Simulation summary

optB88-vdW gives Ta2Nb3C2N3 (P3m1) a mean density of states in a window of roughly ±0.4 eV centred on E_F of 0.449 states/eV per atom.
DFT (PBEsol) predicts that the neutral Li_i defect in CuPt-ordered In0.5Ga0.5Sb (cell size N_atoms = 28) has a mean density of states in a window of roughly ±0.4 eV centred on E_F of 0.179 states/eV per atom.
DFT (r2SCAN) predicts that the neutral Ti_Mo defect in Ti4NbMo3C4 (R3m) (cell size N_atoms = 24) has a mean density of states in a window of roughly ±0.4 eV centred on E_F of 0.730 states/eV per atom.
DFT (LDA) gives α-Co2Si a mean density of states in a window of roughly ±0.4 eV centred on E_F of 1.046 states/eV per atom, a spin polarization ratio near the Fermi energy of -4.01 % and a highest spin moment of any atom of 0.197 Bohr magnetons.